Computed values

Task: estimate the hybrid DFT (HSE06) result for aluminum-site zirconium (ZrAl) in wurtzite aluminium nitride (charge -1, spin 1, about C3v symmetry, nucleus: N with 3 Al at 1.83 to 1.86 Å and 1 Zr at 2.14 Å, 2.14 Å from the atom with the most spin, mean of 3 alike).
Answer: isotropic ¹⁴N hfcc -0.66 MHz, ¹⁴N dipolar HFCC A_dip (A∥ = A_iso + 2A_dip) 1.04 MHz, ¹⁴N nuclear quadrupole coupling constant -0.80 MHz, quadrupolar asymmetry parameter ηQ 0.33, net unpaired spin inside the atomic Voronoi polyhedron 0.077 electrons and l = 1 component of the spin population in the atom's PAW sphere 0.010 electrons

Task: estimate the DD-PBE0 on HSE06 geometries result for the manganese–germanium complex (MnGa–GeGa) in wurtzite gallium mononitride (charge 0, spin 5/2, about C1 symmetry, nucleus: N with 1 Ge at 1.83 Å, 2 Ga at 1.94 to 1.95 Å and 1 Mn at 2.11 Å, 2.11 Å from the atom with the most spin).
Answer: isotropic ¹⁴N hfcc 1.46 MHz, ¹⁴N dipolar HFCC A_dip (A∥ = A_iso + 2A_dip) 0.38 MHz, ¹⁴N nuclear quadrupole coupling constant -1.92 MHz and net unpaired spin inside the atomic Voronoi polyhedron 0.063 electrons

Task: estimate the r2SCAN on HSE06 geometries result for silicon-site palladium (PdSi) in beta-trisilicon tetranitride (charge -1, spin 3/2, about Cs symmetry, nucleus: N with 3 Si at 1.75 Å, 2.94 Å from the atom with the most spin) (remark: the ground state is unsure; in a test radical the isotropic part was over 25% off the all-electron value).
Answer: isotropic ¹⁴N hfcc 2.44 MHz and ¹⁴N dipolar HFCC A_dip (A∥ = A_iso + 2A_dip) 0.82 MHz

Task: estimate the r2SCAN on HSE06 geometries result for boron-site magnesium (MgB) in cubic boron nitride (charge 0, spin 1/2, about C3v symmetry, nucleus: N with 3 B at 1.53 Å and 1 Mg at 1.87 Å, with the most spin) (remark: in a test radical the isotropic part was over 25% off the all-electron value).
Answer: isotropic ¹⁴N hfcc 21.5 MHz and ¹⁴N dipolar HFCC A_dip (A∥ = A_iso + 2A_dip) 17.6 MHz

Q: What does hybrid DFT (HSE06) give for the oxygen–nitrogen complex (O_i–N_Ge) in diamond-cubic germanium (at the measured lattice, charge 0, spin 1/2, about C1 symmetry, nucleus: N with 3 Ge at 1.92 to 1.97 Å, part of the defect, 3.03 Å from the atom with the most spin)?
A: The isotropic ¹⁴N hfcc is 38.2 MHz, the ¹⁴N dipolar HFCC A_dip (A∥ = A_iso + 2A_dip) is 3.87 MHz, the ¹⁴N nuclear quadrupole coupling constant is -3.73 MHz, the quadrupolar asymmetry parameter ηQ is 0.31, the net unpaired spin inside the atomic Voronoi polyhedron is 0.096 electrons and the local s-channel spin population (PAW-sphere projection) is 0.013 electrons.